Calculated properties

compound & symmetry & method & remark & lowest zone-center optical phonon frequency (negative if imaginary) [1/cm] \\
\hline
alpha-ditantalum carbide & P-3m1 & rev-vdW-DF2 & - & 125.8 \\
TaW4CrN6 & P-6m2 & MACE-MPA-0 (machine-learned potential) & - & 50.41 \\
CaGdSeS & P4mm & r2SCAN & not the ground state & 53.92 \\
Li9Mg2ZnO3 & P-3m1 & MACE-MPA-0 (machine-learned potential) & - & 77.56 \\
ReFe2Si & Fm-3m & PET-OMat-S (machine-learned potential) & - & 155.6 \\
C16H30Si2 & P-1 & HSE06+D3(BJ) & - & 42.19 \\
TaCrNb2C4 & C2/m & MACE-MPA-0 (machine-learned potential) & - & -88.74 \\
InGa2Al3P6 & P3m1 & GFN1-xTB (tight binding) & - & 37.07 \\
TiAgPtAl & I-4m2 & PBEsol & - & 90.10 \\
NaSnPO5 & C2/c & SevenNet-0+D3(BJ) (machine-learned potential) & - & 49.33 \\
Sc4Sb2AsP & P-3m1 & PBEsol & - & 79.16 \\
Zr4InSiC2 & P-6m2 & SevenNet-l3i5 (machine-learned potential) & - & 65.14 \\